First-principles data

1. Mg2ZnN2 in P-4m2: r2SCAN total magnetic moment per atom 0.00 μB per atom
2. UO<sub>3</sub> in I4/mcm: r2SCAN total magnetic moment per atom 0.00 μB per atom